Simulation summary

Formula	Case	Method	Remark	Result
solid Ca(C9H18N)2(tmeda) (C9H18N has SMILES CC1(C)CCCC(C)(C)[N-]1)	molecular crystal, space group C2/c, 2 formula units per primitive cell	r2SCAN+rVV10//rev-vdW-DF2	the same calculation in rev-vdW-DF2 missed its lab check on differences between like compounds	electronic sublimation energy (no vibrational corrections) 161.0 kJ/mol; subl. enthalpy (298 K, ΔE_static − 2RT approximation) 156.0 kJ/mol
sublimation Mg4(OiPr)4(Me)4(s) → Mg4(OiPr)4(Me)4(g)	P2/c molecular crystal with 2 formula units in the primitive unit cell	PBE0-D4//rev-vdW-DF2	the same calculation in rev-vdW-DF2 missed its lab check on differences between like compounds	electronic sublimation energy (no vibrational corrections) 120.6 kJ/mol; enthalpy of sublimation at 298 K 118.1 kJ/mol; dispersion component (D4) of the static energy of sublimation 127.3 kJ/mol
solid Al3Dy(Me)12	P21/c molecular crystal with 8 formula units in the primitive unit cell	r2SCAN-D4//rev-vdW-DF2	the same calculation in rev-vdW-DF2 missed its lab check on differences between like compounds	electronic sublimation energy (no vibrational corrections) 108.3 kJ/mol; subl. enthalpy (298 K, ΔE_static − 2RT approximation) 103.3 kJ/mol; dispersion component (D4) of the static energy of sublimation 70.6 kJ/mol
solid Zr(C16H29Si)(C7H7) (C16H29Si has SMILES Cc1c(C(C)C)c(C(C)C)c(C)[c-]1[Si](C)(C)C, C7H7 has SMILES C1=CC=C[CH-]C=C1)	molecular crystal, space group Cmce, 4 formula units per primitive cell	rev-vdW-DF2	this method missed its lab check on differences between like compounds; this functional's sublimation energies depend on the pseudopotentials	electronic sublimation energy (no vibrational corrections) 141.6 kJ/mol; subl. enthalpy (298 K, ΔE_static − 2RT approximation) 136.6 kJ/mol; E_coh (relative to isolated molecules at the in-crystal geometry) 145.4 kJ/mol; conformational energy change from the in-crystal to the relaxed gas-phase geometry -3.8 kJ/mol
solid Ga(C7H14NOS)3 (C7H14NOS has SMILES CC(C)N(C(=O)[S-])C(C)C)	molecular crystal, space group P-1, 2 formula units per primitive cell, hypothetical packing copied from the In analogue	r2SCAN-D4//rev-vdW-DF2	the same calculation in rev-vdW-DF2 missed its lab check on differences between like compounds; the molecule's bonding changes as it leaves the crystal	electronic sublimation energy (no vibrational corrections) 152.4 kJ/mol; enthalpy of sublimation at 298 K 148.7 kJ/mol; dispersion component (D4) of the static energy of sublimation 110.8 kJ/mol
sublimation Al2(C17H32N3)2(OMe)2(Me)2(s) → Al2(C17H32N3)2(OMe)2(Me)2(g) (C17H32N3 has SMILES CCN(CC)C(=NC1CCCCC1)[N-]C1CCCCC1)	C2/c molecular crystal with 2 formula units in the primitive unit cell	r2SCAN+rVV10//rev-vdW-DF2	the same calculation in rev-vdW-DF2 missed its lab check on differences between like compounds	electronic sublimation energy (no vibrational corrections) 219.6 kJ/mol; enthalpy of sublimation at 298 K 219.5 kJ/mol
solid Y(thd)3(bipy)	hypothetical P-1 molecular crystal with 2 formula units in the primitive cell, packing taken from the Dy analog	rev-vdW-DF2	this method missed its lab check on differences between like compounds; this functional's sublimation energies depend on the pseudopotentials	electronic sublimation energy (no vibrational corrections) 206.5 kJ/mol; enthalpy of sublimation at 298 K 202.3 kJ/mol; E_coh (relative to isolated molecules at the in-crystal geometry) 224.8 kJ/mol; conformational energy change from the in-crystal to the relaxed gas-phase geometry -18.2 kJ/mol
solid Lu(C9H15O2)3(bipy) (C9H15O2 has SMILES CC(C)C(=O)C=C([O-])C(C)C)	hypothetical P-1 molecular crystal with 4 formula units in the primitive cell, packing taken from the Er analog	r2SCAN+rVV10//rev-vdW-DF2	the same calculation in rev-vdW-DF2 missed its lab check on differences between like compounds	electronic sublimation energy (no vibrational corrections) 197.6 kJ/mol; subl. enthalpy (298 K, ΔE_static − 2RT approximation) 192.6 kJ/mol
the sublimation 1/4 Ag4(C10H17N2)4(s) → AgC10H17N2(g) (C10H17N2 has SMILES CC1(C)CC2CC(C)(C)[N-]C2=N1)	molecular crystal, space group Fddd, 2 formula units per primitive cell, an ordered model of a disordered crystal	PBE0-D4//rev-vdW-DF2	the same calculation in rev-vdW-DF2 missed its lab check on differences between like compounds	electronic sublimation energy (no vibrational corrections) 299.9 kJ/mol; enthalpy of sublimation at 298 K 292.4 kJ/mol
sublimation 1/2 Hf2(C8H20N2Si)4(s) → HfC16H40N4Si2(g) (C8H20N2Si has SMILES CC(C)[N-][Si](C)(C)[N-]C(C)C)	hypothetical P21/c molecular crystal with 4 formula units in the primitive cell, packing taken from the Zr analog	r2SCAN+rVV10//rev-vdW-DF2	the same calculation in rev-vdW-DF2 missed its lab check on differences between like compounds	electronic sublimation energy (no vibrational corrections) 189.9 kJ/mol; subl. enthalpy (298 K, ΔE_static − 2RT approximation) 184.9 kJ/mol
solid C3H6AsN (SMILES C[As](C)C#N)	P-1 molecular crystal with 2 formula units in the primitive unit cell	r2SCAN+rVV10//rev-vdW-DF2	the same calculation in rev-vdW-DF2 missed its lab check on differences between like compounds	electronic sublimation energy (no vibrational corrections) 75.6 kJ/mol; enthalpy of sublimation at 298 K 70.5 kJ/mol
the sublimation 1/2 Pb2(hmds)2(OiPr)2(s) → PbC9H25NOSi2(g)	molecular crystal, space group P-1, 1 formula unit per primitive cell	PBE0-D4//rev-vdW-DF2	the same calculation in rev-vdW-DF2 missed its lab check on differences between like compounds	electronic sublimation energy (no vibrational corrections) 156.6 kJ/mol; enthalpy of sublimation at 298 K 153.1 kJ/mol
solid Y(hmds)(C5Me5)2	molecular crystal, space group P-3, 6 formula units per primitive cell, hypothetical packing copied from the La analogue	r2SCAN-D4//rev-vdW-DF2	the same calculation in rev-vdW-DF2 missed its lab check on differences between like compounds	electronic sublimation energy (no vibrational corrections) 127.0 kJ/mol; subl. enthalpy (298 K, ΔE_static − 2RT approximation) 122.0 kJ/mol; dispersion component (D4) of the static energy of sublimation 94.6 kJ/mol
the sublimation In2(NHtBu)2(NMe2)4(s) → In2(NHtBu)2(NMe2)4(g)	molecular crystal, space group P21/c, 2 formula units per primitive cell, hypothetical packing copied from the Al analogue	r2SCAN+rVV10//rev-vdW-DF2	the same calculation in rev-vdW-DF2 missed its lab check on differences between like compounds; the real compound may be bridged, and far less volatile	electronic sublimation energy (no vibrational corrections) 148.8 kJ/mol; subl. enthalpy (298 K, ΔE_static − 2RT approximation) 143.9 kJ/mol
sublimation Al2(hmds)2(Me)2(NH2)2(s) → Al2(hmds)2(Me)2(NH2)2(g)	hypothetical P21/c molecular crystal with 2 formula units in the primitive cell, packing taken from the Ga analog	r2SCAN+rVV10//rev-vdW-DF2	the same calculation in rev-vdW-DF2 missed its lab check on differences between like compounds	electronic sublimation energy (no vibrational corrections) 156.9 kJ/mol; enthalpy of sublimation at 298 K 152.5 kJ/mol
sublimation Ti2(iPr-amd)2Cl6(s) → Ti2(iPr-amd)2Cl6(g)	P21/c molecular crystal with 2 formula units in the primitive unit cell	rev-vdW-DF2	this method missed its lab check on differences between like compounds; this functional's sublimation energies depend on the pseudopotentials	electronic sublimation energy (no vibrational corrections) 190.4 kJ/mol; enthalpy of sublimation at 298 K 187.4 kJ/mol; E_coh (relative to isolated molecules at the in-crystal geometry) 199.9 kJ/mol; conformational energy change from the in-crystal to the relaxed gas-phase geometry -9.4 kJ/mol